Computed values

Crystal; System; Theory; Remark; Result
AlMe3 adsorbed on fluorinated α-Al2O3(0001), with 15.3 bridging F per nm²; adsorbed as the whole molecule, 0.73 per square nanometre; RPBE-D3//r2SCAN+rVV10; "not checked against measurements; counts from the monomer, though the vapour can be largely dimers"; electronic adsorption energy ΔE_ads, exothermic negative -0.38 eV
RuO4 adsorbed on α-quartz SiO2(0001) with 9.7 geminal silanols per nm²; coverage 0.70 per nm², intact; r2SCAN+rVV10; this method missed its lab check; electronic adsorption energy ΔE_ads, exothermic negative -0.40 eV
SiFI3 adsorbed on Si-terminated C54-TiSi2(111); -; RPBE//rev-vdW-DF2; the same calculation in rev-vdW-DF2 missed its lab check; "adsorbate binding energy (negative = attractive) 0.43 eV; formation energy ΔEf with respect to gaseous HF, SiH₄, HI and H₂ -2.38 eV"
HexSH adsorbed on Ru(0001), with a full layer of H in fcc hollows; coverage 0.99 per nm², intact; rev-vdW-DF2; not checked against measurements; electronic adsorption energy ΔE_ads, exothermic negative -0.70 eV